wurtzite gallium nitride, indium-on-gallium substitution adjacent to a manganese-on-gallium substitution, charge +2, spin 1, about C1 symmetry, nucleus: Ga with 4 N at 1.92 to 2.05 Å, 3.19 Å from the atom with the most spin
functional: PBEsol on HSE06 geometries
remark: the isotropic part lacks core polarization
isotropic ⁶⁹Ga hyperfine coupling a: 25.6 MHz
axial ⁶⁹Ga hyperfine coupling b (A∥ = a + 2b): 2.54 MHz

zinc-blende gallium arsenide [F-43m], tin-on-gallium substitution adjacent to a vacancy on the arsenic sublattice, charge +1, spin 1/2, about Cs symmetry, nucleus: Ga with 4 As at 2.45 to 2.46 Å, 4.13 Å from the atom with the most spin, mean of 2 alike
functional: r2SCAN on HSE06 geometries
remark: this charge is never the stable one; the isotropic part lacks core polarization; in a test radical the isotropic part was over 25% off the all-electron value
isotropic ⁶⁹Ga hyperfine coupling a: 118 MHz
axial ⁶⁹Ga hyperfine coupling b (A∥ = a + 2b): 6.18 MHz

monoclinic gallium oxide, carbon interstitial, charge +1, spin 1/2, about C1 symmetry, nucleus: Ga with 6 O at 1.92 to 2.14 Å, 4.58 Å from the atom with the most spin
functional: DD-PBE0 on HSE06 geometries
remark: this charge is never the stable one; the isotropic part lacks core polarization
isotropic ⁶⁹Ga hyperfine coupling a: 48.7 MHz
axial ⁶⁹Ga hyperfine coupling b (A∥ = a + 2b): 1.79 MHz

alpha-alumina [R-3c], gallium-on-aluminum substitution adjacent to the copper interstitial, charge +3, spin 1, about C1 symmetry, nucleus: Ga with 6 O at 1.85 to 2.20 Å, part of the defect, 3.78 Å from the atom with the most spin
functional: HSE06
remark: the isotropic part lacks core polarization
isotropic ⁶⁹Ga hyperfine coupling a: -3.37 MHz
axial ⁶⁹Ga hyperfine coupling b (A∥ = a + 2b): 0.78 MHz

HZO [Pc], gallium-on-hafnium substitution adjacent to a tungsten-on-hafnium substitution, polar orthorhombic phase, Hf and Zr in alternate (001) planes, charge 0, spin 1/2, about C1 symmetry, nucleus: Ga with 6 O at 1.93 to 2.25 Å, part of the defect, 3.71 Å from the atom with the most spin
functional: PBEsol on HSE06 geometries
remark: the isotropic part lacks core polarization
isotropic ⁶⁹Ga hyperfine coupling a: -0.53 MHz
axial ⁶⁹Ga hyperfine coupling b (A∥ = a + 2b): 0.31 MHz

cubic gallium phosphide, niobium-on-gallium substitution, charge +1, spin 1/2, about D2d symmetry, nucleus: Ga with 4 P at 2.35 to 2.41 Å, 3.88 Å from the atom with the most spin, mean of 4 alike
functional: DD-PBE0 on HSE06 geometries
remark: the isotropic part lacks core polarization
isotropic ⁶⁹Ga hyperfine coupling a: 4.15 MHz
axial ⁶⁹Ga hyperfine coupling b (A∥ = a + 2b): -0.75 MHz